Simulation summary

[r²SCAN+rVV10] α-cristobalite SiO2(101) with 4.9 single silanols per nm², reaction O-Mn(EtCp)* + NH3 → O-Mn(NH2)* + EtCpH (co-reactant's ligand exchange; following O-H* + Mn(EtCp)2 → O-Mn(EtCp)* + EtCpH; the grafted Mn is bonded to one O and one OH of the surface), 1.63 nm² cell (remark: not checked against measurements): adsorption energy of the reactant before it reacts (negative values mean binding) = -0.95 eV, reaction energy at the most stable site found, from separated reactants to separated products = 0.65 eV